Calculations on a (010)-oriented surface of U2SbAsSe2 (space group P21/m, No. 11) (slab thickness = 6.0 Å) with PBEsol yield a mean density of states in a window of roughly ±0.2 eV centred on EF of 2.124 states/eV per atom, a spin polarisation of the electronic states near the Fermi level of 98.08 % and a highest spin moment of any atom of 2.157 μB. With PBEsol, we obtain for a slab cut parallel to the (010) plane of Pd6Cu5Ge (slab thickness of about 13 Å, indexed in the ordered cell, Cu atoms nearest the surface replaced with Ag) (remark: doubtful) a mean density of states in a window of roughly ±0.2 eV centred on EF of 0.272 states/eV per atom. Calculations on a (110)-oriented surface of Mg3Y4Ru2 (space group P2/m, No. 10) (slab thickness = 6.8 Å) with PBEsol yield a mean density of states in a window of roughly ±0.2 eV centred on EF of 0.745 states/eV per atom. With r²SCAN+SOC, we obtain for a (110)-oriented surface of LaPt (space group Fm-3m, No. 225) (slab thickness = 12.6 Å) a mean density of states in a window of roughly ±0.2 eV centred on EF of 0.545 states/eV per atom. With LDA, we obtain for a slab cut parallel to the (010) plane of La6Ag5Al (~8 Å thick ({110} of the parent cubic lattice)) a mean density of states in a window of roughly ±0.2 eV centred on EF of 1.063 states/eV per atom. Calculations on the (101) surface of YCoSb2 (space group P4/nmm) (7.8 Å film) with LDA yield a mean density of states in a window of roughly ±0.2 eV centred on EF of 0.723 states/eV per atom, a spin polarisation of the electronic states near the Fermi level of -2.42 % and a highest spin moment of any atom of 0.580 μB. With LDA, we obtain for a (010)-oriented surface of La3Ni2Ge2 (space group Immm, No. 71) (slab thickness = 8.6 Å) a mean density of states in a window of roughly ±0.2 eV centred on EF of 0.824 states/eV per atom. Calculations on a (101)-oriented surface of ordered CoGa0.8Al0.2 (space group P4/mmm, No. 123) (slab thickness = 11.1 Å) with r2SCAN (remark: doubtful) yield a mean density of states in a window of roughly ±0.2 eV centred on EF of 0.402 states/eV per atom, a spin polarisation of the electronic states near the Fermi level of 21.39 % and a highest spin moment of any atom of 1.821 μB.